Computed values

r²SCAN+rVV10 run on atomic Cl adsorbed on TiN(111), with a full layer of F in the places of the next N, coverage 1.08 per nm² (remark: an idealized termination; a bond of the surface opens) finished: shortest Cl-Ti bond length between adsorbate and surface = 2.47 Å
r²SCAN+rVV10 run on SiMeCl3 adsorbed on bare anatase TiO2(101), coverage 0.86 per nm², intact (remark: at best metastable, as a reacted form is lower in r2SCAN+rVV10) finished: shortest Cl-Ti bond length between adsorbate and surface = 2.96 Å, largest change in d(Si–Cl) from the free to the adsorbed molecule = 0.024 Å, largest change in d(Si–C) from the free to the adsorbed molecule = -0.011 Å, largest change in d(C–H) from the free to the adsorbed molecule = -0.001 Å
r²SCAN+rVV10 run on AlMe2Cl on clean TiC(100), coverage 0.82 per nm², intact finished: shortest Cl-Ti bond length between adsorbate and surface = 2.63 Å, shortest C-Ti bond length between adsorbate and surface = 2.63 Å, shortest Al-C bond length between adsorbate and surface = 2.06 Å, largest change in d(Al–Cl) from the free to the adsorbed molecule = 0.111 Å, largest change in d(Al–C) from the free to the adsorbed molecule = 0.057 Å
rev-vdW-DF2 run on atomic Cl adsorbed on Si-terminated C54-TiSi2(111) precovered with 17.6 Ti per nm², 1.36 nm² cell (remark: the program warned about an electronic state) finished: minimum adsorbate–surface Cl–Ti distance = 2.43 Å